Task: estimate the PBEsol+DMFT result for Li3NbS3Te [R3m] (+1% biaxial strain in the (0001) plane).
Answer: calculated bandgap 2.32 eV

Task: estimate the HSE06 result for AgInSe2 [R-3m] (+1.5% biaxial strain in the (11-20) plane).
Answer: energy difference ΔE with respect to the unstrained lattice 3.142 meV atom⁻¹ and mean biaxial stress (tension positive) 1.502 GPa

Q: What does PBEsol give for orthorhombic Cs2HgClBr3 [Immm]?
A: The ε_s is 11.9.

Q: What does LDA give for rhombohedral NaSr2O6I [R-3]?
A: The E_form is -2.14 eV per atom.